DFT results

## TiN(111), with a full layer of NH in the places of the next N, F atom (bonded to C; one of 6 alike) of intact adsorbed hexafluoroacetylacetone (enol), coverage 1.08 per nm²
r2SCAN ΔSCF on r2SCAN+rVV10 geometries results
remark: not checked against measurements; an idealized termination; a bond of the surface opens
core-level F 1s binding-energy shift (relative to F bonded to C in gaseous Hhfac, a mean over 6 such atoms, after adding the adsorbate-free surface's work function): -3.84 eV
initial-state part of the F 1s shift (relative to F bonded to C in gaseous Hhfac, a mean over 6 such atoms, after adding the adsorbate-free surface's work function): -2.30 eV
final-state (screening) part of the F 1s shift (relative to F bonded to C in gaseous Hhfac, a mean over 6 such atoms, after adding the adsorbate-free surface's work function): -1.54 eV

## 4H-silicon carbide [#186], F–Ga complex (Fᵢ–Ga_Si), 4H polytype, charge 0, on the Si site with 4 C at 1.89 to 1.90 Å, atom: F with 1 C at 1.47 Å and 1 Ga at 1.83 Å, part of the defect
r2SCAN ΔSCF results
remark: such values missed their lab check, which had only other elements
F 1s BE shift referenced to the fluorine-on-carbon defect with charge +1: -0.79 eV
initial-state F 1s binding-energy shift with respect to the F_C defect with charge +1: -0.62 eV
final-state contribution to the F 1s core-level shift relative to F on the C site in charge state +1: -0.17 eV

## TiO₂(101) (anatase, clean surface), F atom (bonded to C; one of 5 alike) of intact adsorbed hexafluoroacetylacetone (enol), coverage 0.86 per nm²
PBEsol ΔSCF on r2SCAN+rVV10 geometries results
remark: not checked against measurements; at best metastable, as a reacted form is lower
F 1s chemical shift relative to F bonded to C in gas-phase Hhfac, mean over 5 alike atoms: -0.87 eV

## bare monoclinic HfO2(-111), F atom (in F5W; bonded to W, and to Hf of the surface; F-W 1.98 Å, F-surface Hf 2.17 Å) of the adsorbed product of the step WF6 → WF5* + F*, coverage 0.76 per nm²
PBEsol ΔSCF on r2SCAN+rVV10 geometries results
remark: not checked against measurements; the product may have lower forms
F 1s BE shift (reference: F attached to W in WF₆ vapor): -2.31 eV

## Si₀.₅Ge₀.₅(100)-p(2×2) (clean, asymmetric-dimer model), F atom (in F5W; bonded to W, and to Si of the surface) of reacted WF6 (split into F5W (on Ge and Si) and F (on Si)), coverage 0.82 per nm²
r2SCAN ΔSCF on r2SCAN+rVV10 geometries results
remark: not checked against measurements; one random arrangement of the alloy; other products may be lower; less sure, as electrons probably drifted into a level that the hole pulls down
F 1s BE shift (reference: F attached to W in WF₆ vapor): -2.32 eV
screening contribution to the F 1s binding energy shift with respect to F bound to W in gaseous WF₆: -2.07 eV